compound & symmetry & system & theory & remark & surface energy γ [J m⁻²] \\
\hline
Ga3Al2P5 & Imm2 & (100) surface plane, 5.8 Å thick film & DFT-r2SCAN & - & 1.0 \\
NiCu4Al2 & R3m & (11-20) surface, 6.6 Å film & EAM (force field) & - & 1.6 \\
MgRhZn & I4/mmm & (001) surface plane, 20.4 Å thick film & PET-OMat-S (machine-learned potential) & - & 0.7 \\
CsPdBr3 & C2/m & (010) surface plane, 10.7 Å thick film & DFT-PBEsol & - & 0.0 \\
La2Y3 & R-3m & (11-20) surface plane, 7.2 Å thick film & HSE12 & doubtful: it includes the strain energy of another functional's geometry & 1.0 \\
SrCuGe & P63/mmc & (11-20) surface, 8.3 Å film & N12 & doubtful: it includes the strain energy of another functional's geometry & 0.9 \\
MgZn2O3 & Cc & (010) surface plane, 9.6 Å thick film & DFT-r2SCAN & - & 1.3 \\
HfTiCu3 & P4/nmm & (100) surface, 7.9 Å film & DFT-r2SCAN & - & 2.2 \\